Compound	Symmetry	Method	Remark	Mixing energy relative to NaLaHf2O6 and NaLaZr2O6 in the I-42m structure [meV/atom]
NaLaHfZrO6	I-4	r2SCAN meta-GGA	doubtful: the cell and its end members may not have kept one structure	0.385